Computed values

Calculations on an O vacancy in amorphous InGaZnO4 of low density (4.75 g/cm³) (168-atom sample no. 6) with HSE06 (relaxed in HSE06) + transition-state theory with r²SCAN prefactors (remark: a learned potential made the glass; not checked against measurements) yield a log10 of the effective defect diffusivity in cm²/s at 100 °C, Fermi level at the conduction band minimum, including trapping at charge 0 of -29.7, a log10 of the effective defect diffusivity in cm²/s at 200 °C, Fermi level at the conduction band minimum, including trapping at charge 0 of -23.4, a log10 of the effective defect diffusivity in cm²/s at 300 °C, Fermi level at the conduction band minimum, including trapping at charge 0 of -19.3 and a log10 of the effective defect diffusivity in cm²/s at 400 °C, Fermi level at the conduction band minimum, including trapping at charge 0 of -16.4. With r²SCAN, we obtain for C on Si's site next to Cl on C's site in 4H-SiC (P63mc) (4H polytype, charge +3, Cs symmetry, local vibrational mode: the 2nd highest of 4) (remark: may lie within the host's longitudinal optical band) a harmonic wavenumber of 994 cm⁻¹ and a harmonic wavenumber ν̃ with the defect's carbon-12 atom replaced by carbon-13 of 978 cm⁻¹.